Computed values

1. As4 Hf1 Ni3 Pd1 Ti2 (Pm, No. 6), valence-band holes: HSE06 + spin-orbit coupling Seebeck coefficient at 300 K (doping 1e+18 per cm³) -13 μV/K, Seebeck coefficient at 300 K (doping 1e+19 per cm³) -12 μV/K, Seebeck coefficient at 300 K (doping 1e+20 per cm³) -7 μV/K, Seebeck coefficient at 300 K (doping 1e+21 per cm³) 33 μV/K
2. Ba1 O9 Si4 (P$\bar{6}$c2, No. 188), valence-band holes: r2SCAN + spin-orbit coupling Seebeck coefficient at 300 K (doping 1e+18 per cm³) 692 μV/K, Seebeck coefficient at 300 K (doping 1e+19 per cm³) 494 μV/K, Seebeck coefficient at 300 K (doping 1e+20 per cm³) 295 μV/K, Seebeck coefficient at 300 K (doping 1e+21 per cm³) 103 μV/K
3. LaGaTeO6 (P-31c), holes: r2SCAN + spin-orbit coupling Seebeck coefficient at 300 K (doping 1e+18 per cm³) 761 μV/K, Seebeck coefficient at 300 K (doping 1e+19 per cm³) 563 μV/K, Seebeck coefficient at 300 K (doping 1e+20 per cm³) 365 μV/K, Seebeck coefficient at 300 K (doping 1e+21 per cm³) 174 μV/K
4. ordered inverse spinel Zn$_2$SnO$_4$ (P4$_1$22, No. 91), electrons as charge carriers: HSE06 + spin-orbit coupling Seebeck coefficient at 300 K (doping 1e+18 per cm³) -321 μV/K, Seebeck coefficient at 300 K (doping 1e+19 per cm³) -142 μV/K, Seebeck coefficient at 300 K (doping 1e+20 per cm³) -38 μV/K
5. Ge1 Hg2 Se4 (I$\bar{4}$, No. 82), valence-band holes: r2SCAN + spin-orbit coupling (remark: The undoped crystal's own electrons and holes change the coefficient by 10 μV/K or more up to 10¹⁹ per cm³ at 900 K, and the second set's often at heavier doping and lower temperature too. Those values hang on the gap, and on giving electrons and holes the same relaxation time. r2SCAN usually makes a gap too narrow. HSE06 gives these bands a gap of 1.14 eV) Seebeck coefficient at 300 K (doping 1e+18 per cm³) 473 μV/K, Seebeck coefficient at 300 K (doping 1e+19 per cm³) 288 μV/K, Seebeck coefficient at 300 K (doping 1e+20 per cm³) 140 μV/K, Seebeck coefficient at 300 K (doping 1e+21 per cm³) 64 μV/K
6. K2 O2 Sn1 (P2$_1$2$_1$2$_1$, No. 19), valence-band holes: HSE06 + spin-orbit coupling Seebeck coefficient at 300 K (doping 1e+18 per cm³) 567 μV/K, Seebeck coefficient at 300 K (doping 1e+19 per cm³) 370 μV/K, Seebeck coefficient at 300 K (doping 1e+20 per cm³) 184 μV/K, Seebeck coefficient at 300 K (doping 1e+21 per cm³) 55 μV/K
7. CsAlBr4 (Pnma), electrons: r2SCAN + spin-orbit coupling Seebeck coefficient at 300 K (doping 1e+18 per cm³) -374 μV/K, Seebeck coefficient at 300 K (doping 1e+19 per cm³) -187 μV/K, Seebeck coefficient at 300 K (doping 1e+20 per cm³) -56 μV/K
8. O3 Si1 Sn1 (R$\bar{3}$, No. 148), valence-band holes: HSE06 + spin-orbit coupling Seebeck coefficient at 300 K (doping 1e+18 per cm³) 384 μV/K, Seebeck coefficient at 300 K (doping 1e+19 per cm³) 195 μV/K, Seebeck coefficient at 300 K (doping 1e+20 per cm³) 60 μV/K